{"compound": "La₂CdO₂S₂", "space_group": "P4₂/nmc", "method": "r²SCAN", "avg. Bader charge (La) [e]": 2.07, "avg. Bader charge (Cd) [e]": 0.86, "avg. Bader charge (O) [e]": -1.33, "avg. Bader charge (S) [e]": -1.16}
{"compound": "Sr2Ir5Si4", "space_group": "Fmmm", "method": "r²SCAN", "avg. Bader charge (Sr) [e]": 1.43, "avg. Bader charge (Ir) [e]": -1.45, "avg. Bader charge (Si) [e]": 1.10}
{"compound": "CuInBr₄", "space_group": "P4̄2c", "method": "r²SCAN+rVV10", "avg. Bader charge (Cu) [e]": 0.54, "avg. Bader charge (In) [e]": 1.43, "avg. Bader charge (Br) [e]": -0.49}
{"compound": "ScIr₂", "space_group": "P6₃/mmc", "method": "r²SCAN", "avg. Bader charge (Sc) [e]": 1.66, "avg. Bader charge (Ir) [e]": -0.83}
{"compound": "Nb3Fe5B2", "space_group": "P4/mbm", "method": "r²SCAN", "avg. Bader charge (Nb) [e]": 1.11, "avg. Bader charge (Fe) [e]": -0.36, "avg. Bader charge (B) [e]": -0.76}
{"compound": "Ca4As2Se", "space_group": "Fd-3m", "method": "r²SCAN+rVV10", "avg. Bader charge (Ca) [e]": 1.44, "avg. Bader charge (As) [e]": -2.10, "avg. Bader charge (Se) [e]": -1.58}
{"compound": "Cs₈Ga₁₁Cl", "space_group": "R3̄c", "method": "r²SCAN", "avg. Bader charge (Cs) [e]": 0.71, "avg. Bader charge (Ga) [e]": -0.44, "avg. Bader charge (Cl) [e]": -0.87}
{"compound": "NaGeI₃", "space_group": "P2₁/m", "method": "r²SCAN+rVV10", "avg. Bader charge (Na) [e]": 0.86, "avg. Bader charge (Ge) [e]": 0.77, "avg. Bader charge (I) [e]": -0.54}
{"compound": "V₂RhPd₃", "space_group": "Pmm2", "method": "r²SCAN", "avg. Bader charge (V) [e]": 1.17, "avg. Bader charge (Rh) [e]": -0.63, "avg. Bader charge (Pd) [e]": -0.57}
{"compound": "TaMn2FeC", "space_group": "P4/mmm", "method": "r²SCAN", "avg. Bader charge (Ta) [e]": 1.04, "avg. Bader charge (Mn) [e]": 0.19, "avg. Bader charge (Fe) [e]": 0.06, "avg. Bader charge (C) [e]": -1.48}
{"compound": "AuSn₄SeS₂", "space_group": "P2/m", "method": "r²SCAN", "avg. Bader charge (Au) [e]": -0.87, "avg. Bader charge (Sn) [e]": 0.94, "avg. Bader charge (Se) [e]": -0.91, "avg. Bader charge (S) [e]": -0.99}
{"compound": "Yb₂Cr₂C₃", "space_group": "C2/m", "method": "r²SCAN", "avg. Bader charge (Yb) [e]": 1.48, "avg. Bader charge (Cr) [e]": 1.04, "avg. Bader charge (C) [e]": -1.68}
{"compound": "KLi₂SbI₆", "space_group": "R3̄", "method": "r²SCAN+rVV10", "avg. Bader charge (K) [e]": 0.83, "avg. Bader charge (Li) [e]": 0.91, "avg. Bader charge (Sb) [e]": 1.09, "avg. Bader charge (I) [e]": -0.62}
{"compound": "BiCrSe₂", "space_group": "R3̄m", "method": "r²SCAN+rVV10", "avg. Bader charge (Bi) [e]": 0.41, "avg. Bader charge (Cr) [e]": 1.26, "avg. Bader charge (Se) [e]": -0.84}
{"compound": "TiZn₄", "space_group": "Imma", "method": "r²SCAN", "avg. Bader charge (Ti) [e]": 1.25, "avg. Bader charge (Zn) [e]": -0.31}
{"compound": "SrGaGe₃", "space_group": "P2₁/m", "method": "r²SCAN", "avg. Bader charge (Sr) [e]": 1.38, "avg. Bader charge (Ga) [e]": 0.25, "avg. Bader charge (Ge) [e]": -0.54}
{"compound": "YZr2Zn6", "space_group": "P6/mmm", "method": "r²SCAN", "avg. Bader charge (Y) [e]": 1.58, "avg. Bader charge (Zr) [e]": 1.38, "avg. Bader charge (Zn) [e]": -0.72}
{"compound": "Zr₂Ti₄C₃Sb₃", "space_group": "C2/c", "method": "r²SCAN", "avg. Bader charge (Zr) [e]": 1.66, "avg. Bader charge (Ti) [e]": 1.50, "avg. Bader charge (C) [e]": -2.14, "avg. Bader charge (Sb) [e]": -0.97}
{"compound": "Sc₁₁Cu₄Al₉", "space_group": "Cmmm", "method": "r²SCAN", "avg. Bader charge (Sc) [e]": 1.39, "avg. Bader charge (Cu) [e]": -1.68, "avg. Bader charge (Al) [e]": -0.95}
{"compound": "Ca₂MgSn₅", "space_group": "Pbam", "method": "r²SCAN", "avg. Bader charge (Ca) [e]": 1.31, "avg. Bader charge (Mg) [e]": 1.36, "avg. Bader charge (Sn) [e]": -0.80}
{"compound": "TiCuZn₆", "space_group": "P4/mmm", "method": "r²SCAN", "avg. Bader charge (Ti) [e]": 1.19, "avg. Bader charge (Cu) [e]": -0.22, "avg. Bader charge (Zn) [e]": -0.16}
{"compound": "RbV₃F₉", "space_group": "P6/mmm", "method": "r²SCAN+U", "avg. Bader charge (Rb) [e]": 0.94, "avg. Bader charge (V) [e]": 2.00, "avg. Bader charge (F) [e]": -0.77}
{"compound": "Fe₄CoAl", "space_group": "P4/mmm", "method": "r²SCAN", "avg. Bader charge (Fe) [e]": -0.32, "avg. Bader charge (Co) [e]": -0.23, "avg. Bader charge (Al) [e]": 1.50}
{"compound": "Zn4MnTe5", "space_group": "Cm", "method": "r²SCAN+rVV10", "avg. Bader charge (Zn) [e]": 0.60, "avg. Bader charge (Mn) [e]": 0.96, "avg. Bader charge (Te) [e]": -0.67}